First-principles data

compound  space group  theory  average volume per atom [Å3/atom]
TbMgNi  Cmcm  r²SCAN  21